Calculated properties

Crystal & Symmetry & Case & Functional & Result \\
\hline
ZrTi4Ir & C2/m & +0.75% (001) biaxial strain & DFT (LDA) & density of states within about 0.2 eV of the Fermi level 1.188 states/eV per atom \\
LaNiO2 & P4/mmm & at 10 gigapascals & DFT-r2SCAN & density of states within about 0.2 eV of the Fermi level 0.128 states/eV per atom; spin polarisation near the Fermi level 54.65 %; largest spin moment on one atom 0.902 μB \\